Computed values

formula & case & theory & remark & result \\
\hline
clean W(110) & reaction HfCp(NMe2)3 → C11H22HfN3* + H* (by C-H scission; HfCp(NMe2)3 = (cyclopentadienyl)tris(dimethylamido)hafnium) at a full inhibitor layer of aniline (bound by aniline → C6H6N* + ½ H2; 2.7 per nm²), less one molecule per cell,, 1.48 nm² cell & r²SCAN+rVV10 & not checked against measurements; an unconfirmed saddle; its electronic state is in doubt & activation barrier (from the adsorbed state) 0.13 eV \\
clean TiN(100) & reaction C4H10O3P* + H2O → BuPO3H2 + OH* at a full inhibitor layer of butylphosphonic acid (bound by BuPO3H2 → PC4H10O3* + ½ H2; 5.6 per nm²), 1.78 nm² cell, gas at 10 Pa & transition-state theory on r²SCAN+rVV10 & this method missed its lab check on layers' densities and losses & Arrhenius activation energy of desorption of the gaseous product (250 °C) 1.01 eV; log10 of the prefactor of desorption of the gaseous product in s⁻¹ (250 °C) 22.2; log10 of the rate constant of desorption of the gaseous product in s⁻¹ (250 °C) 12.4 \\
hydroxylated monoclinic HfO2(-111), with 2.3 terminal OH and 2.3 bridging OH per nm² & tetrakis(ethylmethylamido)hafnium adsorbed, 1.31 nm² cell & rev-vdW-DF2//r²SCAN+rVV10 & not checked against measurements & molecular adsorption energy (negative if bound) -1.77 eV \\
amorphous SiO$_2$ with 4.1 OH/nm² & tricarbonyl(trimethylenemethane)ruthenium adsorbed on a full inhibitor layer of benzoic acid (bound by PhCOOH + OH* → C7H5O2* + H2O; 3.4 per nm²), 1.45 nm² cell, gas at 10 Pa & transition-state theory on rev-vdW-DF2//r²SCAN+rVV10 & not checked against measurements; one patch of a glass that a learned potential made; the slab has a lower form; with estimated vibrations & log10 of the equilibrium fractional coverage by the intact molecule, ignoring reactions (250 °C) -9.7 \\
bare Ru(0001) & reaction Ru(EtCp)2 → C14H17Ru* + H* (by C-H scission; Ru(EtCp)2 = bis(ethylcyclopentadienyl)ruthenium) at a full inhibitor layer of (dimethylamino)dimethyl(octyl)silane (bound by SiMe2(nOct)(NMe2) → SiC12H28N* + ½ H2; 1.9 per nm²), 1.57 nm² cell, gas at 10 Pa & transition-state theory on r²SCAN+rVV10 & not checked against measurements; with estimated vibrations & Arrhenius activation energy of the reaction from the adsorbed state (250 °C) 0.84 eV; log10 of the prefactor of the reaction from the adsorbed state in s⁻¹ (250 °C) 12.8; log10 of the rate constant of the reaction from the adsorbed state in s⁻¹ (250 °C) 4.7; log10 of the reverse rate constant in s⁻¹ (250 °C) 6.4; log10 of the reaction probability per collision (250 °C) -4.5 \\
clean Cu(111) & reaction [C7H7N]H* + Ru(EtCp)2 → [C7H7N]Ru(EtCp)* + EtCpH (Ru(EtCp)2 = bis(ethylcyclopentadienyl)ruthenium) at a full inhibitor layer of p-toluidine (bound by toluidine → C7H8N* + ½ H2; 4.0 per nm²), less one molecule per cell,, 1.48 nm² cell & r²SCAN+rVV10 & a spectator ligand has slipped on or left its metal & reacting H-C distance at the transition state 1.28 Å; reacting Ru-N distance at the transition state 2.14 Å; reacting N-H distance at the transition state 2.66 Å; reacting Ru-C distance at the transition state (shortest of 5) 2.19 Å; reacting Ru-C distance at the transition state (longest of 5) 2.24 Å \\